Simulation summary

r2SCAN+rVV10 with HSE06 band edges gives LaOBr/GaS bilayer (remark: this method failed a lab check: barrier for holes) a hole barrier from the lower sheet into the upper of 1.09 eV.
r2SCAN+rVV10 predicts that the cubic Ag(111)/cubic TlCl(110) interface (remark: this method failed a lab check: work of separation) has a work of separation of 0.733 J/m².
a dielectric-dependent hybrid + SOC predicts that the β-Al0.25In0.25Ga1.5O3/β-Al0.25Ga1.75O3 heterojunction, pseudomorphic on β-Ga2O3(001) has an electron barrier from the first layer into the second of 0.195 eV, a calculated first layer's gap of 5.04 eV and a calculated second layer's gap of 5.23 eV.
r2SCAN with HSE06 band edges predicts that AlSb(110) with a TiSi2 overlayer (remark: this method failed a lab check: a barrier's change between two contacts on one III–V crystal; this method failed a lab check: a barrier's change between two nitrides or other such compounds on Si or Ge) has an electron barrier of 0.938 eV and a hole barrier of 0.633 eV.
r2SCAN+rVV10 with HSE06 band edges gives Fd-3m Ge(100) on Pnma SrHfO3(010) a valence offset (film less substrate) of 4.31 eV and a conduction offset (film less substrate) of -0.761 eV. Experimentally, the interface of SrHfO3 with Ge has a valence band offset of 3.27 eV (Ge's edge is the higher).
r2SCAN meta-GGA gives KGdThTe6 (Imm2, No. 44) a strain at the best simple match to Ge(001) of 12.3 %.
r2SCAN+rVV10 predicts that the rutile-type SnO2(110)/Au(001) interface has a spacing of 1.82 Å.
r2SCAN+rVV10 predicts that the cubic Cu(100)/tetragonal BaZrN2(001) interface has a shortest distance across of 2.01 Å and an interface dipole of 2.85 eV.
r2SCAN+rVV10 predicts that the cubic Ag(111)/orthorhombic Ag2SO4(001) interface has a shortest distance across of 2.53 Å and an interface dipole of -0.964 eV.
r2SCAN+rVV10 predicts that the hexagonal VB2(10-11)/orthorhombic GeSe(100) interface has a shortest distance across of 2.20 Å and an interface dipole of 0.913 eV.
r2SCAN+rVV10 predicts that the cubic La2Zr2O7(110)/tetragonal CsN3(112) interface has a work of separation of 0.515 J/m², a shortest distance across of 2.38 Å and an interface dipole of 0.836 eV.
r2SCAN+rVV10 with HSE06 band edges gives a film of cubic Cu2O(111) on orthorhombic KCuO2(110) a valence offset (film less substrate) of 1.58 eV and a conduction offset (film less substrate) of 0.594 eV.